Calculated properties

According to DFT-HSE06, a (100)-oriented surface of Sr2Ni3 (space group Immm) (6.3 Å thick layer) (remark: doubtful: it includes the strain energy of another functional's geometry) has a surface energy of 0.76 J/m2.